| Compound | Symmetry | System | Functional | Length of the most stretched Ti–Ti bond at 0% compressive strain [Å] | Length of the most stretched Ti–Ti bond at 0.8% compressive strain [Å] | Length of the most stretched Ti–Ti bond at 2% compressive strain [Å] | Length of the most stretched Ti–Ti bond at 4% compressive strain [Å] | Length of the most stretched Ti–Ti bond at 6% compressive strain [Å] | Length of the most stretched Ti–Ti bond at 8% compressive strain [Å] |
|---|---|---|---|---|---|---|---|---|---|
| TiAl | P4/mmm | L10 structure, in compression along [110], other stresses relaxed | r2SCAN | 2.811 | 2.814 | 2.819 | 2.826 | 2.832 | 2.837 |